| Crystal | Space group | System | Method | Remark | Isotropic ¹⁷⁷Hf hyperfine coupling a [MHz] | Axial ¹⁷⁷Hf hyperfine coupling b (A∥ = a + 2b) [MHz] |
|---|---|---|---|---|---|---|
| monoclinic hafnium dioxide | P21/c | Hf_i, charge -1, spin 1/2, about C1 symmetry, nucleus: Hf with 7 O at 2.03 to 2.27 Å, 5.09 Å from the atom with the most spin | DD-PBE0 on HSE06 geometries | hardly checked against measurements for such a metal; the orbital term is left out, and may be large; the isotropic part lacks core polarization | 11.3 | -0.32 |